Simulation summary

ScZr8(10-10) slab [P6/mmm], 22.3 Å slab
functional: HSE12
computed energy gap: 0.00 eV